- gas-phase dissociative ionization e⁻ + Cu(dmae)2 → Cu(dmae) + dmae⁺ (rearranged) + 2 e⁻, dmae: 2-dimethylaminoethoxo: B2GP-PLYP-D3(BJ)//ωB97X-D3(BJ) (remark: not checked against measurements) thermodynamic threshold energy at 0 K 7.83 eV
- gas-phase dissociative electron attachment e⁻ + PtCp2 → PtCp⁻ + Cp: r2SCAN-D4//ωB97X-D3(BJ) (remark: not checked against measurements) thermodynamic threshold energy at 0 K 1.85 eV
- gas-phase dissociative ionization e⁻ + SbH2(OtBu) → SbH2⁺ + OtBu + 2 e⁻: ωB97M-V//ωB97X-D3(BJ) (remark: not checked against measurements) thermodynamic threshold energy at 0 K 11.33 eV
- the gas-phase ion-pair formation e⁻ + YCl2(OtBu) → YCl(OtBu)⁺ + Cl⁻ + e⁻: r2SCAN-D4//ωB97X-D3(BJ) (remark: not checked against measurements) thermodynamic threshold energy at 0 K 7.51 eV
- gas-phase dissociative electron attachment e⁻ + HNsBu2 → CH3CHNHCH(CH3)CH2CH3 + C2H5⁻, parent molecule: di-sec-butylamine: CCSD(T)//ωB97X-D3(BJ) (remark: not checked against measurements) thermodynamic threshold energy at 0 K 3.62 eV
- gas-phase dissociative ionization e⁻ + P(SiMe3)Cl2 → P(SiMe3)Cl + Cl⁺ + 2 e⁻: CCSD(T)//ωB97X-D3(BJ) (remark: not checked against measurements) thermodynamic threshold energy at 0 K 16.23 eV
- gas-phase dissociative ionization e⁻ + Hf(NMe2)3(OH) → Hf(NMe2)2(OH) + NMe2⁺ (rearranged) + 2 e⁻: ωB97M-V//ωB97X-D3(BJ) (remark: not checked against measurements) thermodynamic threshold energy at 0 K 9.87 eV
- gas-phase dissociative ionization e⁻ + Co(CO)(NO)(NCMe) → Co(NO)(NCMe) + CO⁺ + 2 e⁻, NCMe: acetonitrile: CCSD(T)//ωB97X-D3(BJ) (remark: not checked against measurements; some of this molecule's thresholds have a large triples correction) thermodynamic threshold energy at 0 K 15.38 eV
- gas-phase dissociative ionization e⁻ + ZrH(iPr)3 → Zr(iPr)3⁺ (rearranged) + H + 2 e⁻: PBE0-D3(BJ)//ωB97X-D3(BJ) (remark: not checked against measurements) thermodynamic threshold energy at 0 K 7.86 eV
- gas-phase dissociative electron attachment e⁻ + LaH(OEt)2 → La(OEt)2 + H⁻: CCSD(T)//ωB97X-D3(BJ) (remark: not checked against measurements) thermodynamic threshold energy at 0 K 2.03 eV
- gas-phase ion-pair formation e⁻ + Zr(NHMe)(NMe2)3 → Zr(NMe2)3⁺ + NHMe⁻ + e⁻: r2SCAN-D4//ωB97X-D3(BJ) (remark: not checked against measurements) thermodynamic threshold energy at 0 K 8.61 eV
- gas-phase ion-pair formation e⁻ + TaCl4(Me-amd) → TaCl3(Me-amd)⁺ + Cl⁻ + e⁻, Me-amd: N,N'-dimethylacetamidinato: ωB97M-V//ωB97X-D3(BJ) (remark: not checked against measurements) thermodynamic threshold energy at 0 K 6.28 eV
- gas-phase ion-pair formation e⁻ + Sc(NEtMe)2(OH) → Sc(NEtMe)2⁺ (rearranged) + OH⁻ + e⁻: ωB97M-V//ωB97X-D3(BJ) (remark: not checked against measurements) thermodynamic threshold energy at 0 K 8.68 eV
- gas-phase dissociative ionization e⁻ + GeCl3(NHMe) → GeCl3⁺ + NHMe + 2 e⁻: CCSD(T)//ωB97X-D3(BJ) (remark: not checked against measurements) thermodynamic threshold energy at 0 K 11.89 eV
- gas-phase dipolar dissociation TiCl₃(NSi₂H₆) + e⁻ → TiCl₃⁻ + NSi₂H₆⁺ (rearranged) + e⁻: CCSD(T)//ωB97X-D3(BJ) (remark: not checked against measurements; some of this molecule's thresholds have a large triples correction) thermodynamic threshold energy at 0 K 7.86 eV
- gas-phase ion-pair formation e⁻ + ScEt2(NH2) → ScEt2⁺ (rearranged) + NH2⁻ + e⁻: PBE0-D3(BJ)//ωB97X-D3(BJ) (remark: not checked against measurements) thermodynamic threshold energy at 0 K 9.03 eV
- the gas-phase ion-pair formation e⁻ + Co(iPr-amd)2 → Co(iPr-amd)⁺ + iPr-amd⁻ + e⁻, iPr-amd: N,N'-diisopropylacetamidinato: ωB97M-V//ωB97X-D3(BJ) (remark: not checked against measurements) thermodynamic threshold energy at 0 K 8.21 eV
- gas-phase dissociative ionization e⁻ + Pt(CO)2(PMe3) → Pt(CO)2⁺ + PMe3 + 2 e⁻: r2SCAN-D4//ωB97X-D3(BJ) (remark: not checked against measurements) thermodynamic threshold energy at 0 K 10.89 eV
- the gas-phase ion-pair formation e⁻ + Nb(NtBu)F → Nb(NtBu)⁺ + F⁻ + e⁻: CCSD(T)//ωB97X-D3(BJ) (remark: not checked against measurements; some of this molecule's thresholds have a large triples correction) thermodynamic threshold energy at 0 K 9.15 eV
- the gas-phase ion-pair formation e⁻ + ScCp2Br → ScCp2⁺ + Br⁻ + e⁻: B2GP-PLYP-D3(BJ)//ωB97X-D3(BJ) (remark: not checked against measurements) thermodynamic threshold energy at 0 K 6.37 eV
- the gas-phase dissociative electron attachment e⁻ + SbCl2(NHtBu) → SbCl(NHtBu) + Cl⁻: ωB97M-V//ωB97X-D3(BJ) (remark: not checked against measurements) thermodynamic threshold energy at 0 K -0.09 eV
- gas-phase dissociative electron attachment e⁻ + TeMe(NHtBu) → Te(NHtBu) + CH3⁻: PBE0-D3(BJ)//ωB97X-D3(BJ) (remark: not checked against measurements) thermodynamic threshold energy at 0 K 2.18 eV
- the gas-phase dissociative ionization e⁻ + nacnac → CH3NCCHC(CH3)NCH3 + CH3⁺ + 2 e⁻, parent molecule: the neutral radical of the N,N'-dimethyl-2,4-pentanediiminato ligand: CCSD(T)//ωB97X-D3(BJ) (remark: not checked against measurements) thermodynamic threshold energy at 0 K 11.48 eV
- gas-phase ion-pair formation e⁻ + SnMe(NMe2) → SnMe⁻ + NMe2⁺ (rearranged) + e⁻: CCSD(T)//ωB97X-D3(BJ) (remark: not checked against measurements) thermodynamic threshold energy at 0 K 7.63 eV